Within r²SCAN, Rb16K7PbRh8Cl48 [Cm] is found to have a calculated band gap of 1.3 eV. Within HSE, monoclinic K₂Te₃Zr [P2₁/c, monoclinic] is found to have a calculated band gap of 0.7 eV. Within r²SCAN, tetragonal La₂OSb [P4/nmm, tetragonal] is found to have a calculated band gap of 0.0 eV. triclinic indium metaphosphate [P1̄, triclinic] was studied in HSE, where its calculated band gap equals 6.8 eV. As measured, InP3O9 (phase not stated) has a band gap of 5.6 eV. monoclinic C₄H₆O₃ [P2₁/c, monoclinic] was studied in HSE, where its calculated band gap equals 7.8 eV. hexagonal K₆MgO₄ [P6₃mc, hexagonal] was studied in HSE, where its calculated band gap equals 3.1 eV. Within HSE, cubic F₆GaTa [Fm3̄m, cubic] is found to have a calculated band gap of 5.3 eV. Within r²SCAN, ZrGe2O6 [C2/c] is found to have a calculated band gap of 4.7 eV. Within HSE06+D3, tetragonal CdGeTe₄Tl₂ [I4̄2m, tetragonal] is found to have a calculated band gap of 0.3 eV. tetragonal CuInMgTe₃ [I4̄2d, tetragonal] was studied in HSE, where its calculated band gap equals 1.4 eV. triclinic Li₄Mn₃O₁₆Sb₂V₃ [P1, triclinic] was studied in r2SCAN+U, where its calculated band gap equals 0.4 eV. orthorhombic calcium orthostannate [Pbam, orthorhombic] was studied in DD-r2SCANH with spin-orbit coupling, where its calculated band gap equals 5.7 eV. When it is measured, the band gap is 5.05 eV. tetragonal AgCdCuGeSe₄ [I4̄, tetragonal] was studied in HSE, where its calculated band gap equals 0.8 eV. Within r²SCAN, hexagonal Cu₁₀Sn₃ [P6₃/m, hexagonal] is found to have a calculated band gap of 0.0 eV. Within HSE, AgCu7In8S16 [I-4] is found to have a calculated band gap of 1.3 eV. tetragonal BiNaRb₂Se₄ [I4̄2m, tetragonal] was studied in HSE, where its calculated band gap equals 1.4 eV.